An O atom (bonded to 1 In, 1 Ga and 1 Zn; 3.26 Å from the defect) at interstitial H (charge +1; as a hydroxyl; nearest metals Zn at 2.3 Å, Zn at 2.5 Å, In at 2.5 Å, In at 2.6 Å and In at 2.8 Å) in amorphous InGaZnO4 was studied in LAK on r2SCAN geometries (remark: such values missed their lab check; a learned potential made the glass), where its NQCC C_Q for ¹⁷O equals 4.42 MHz.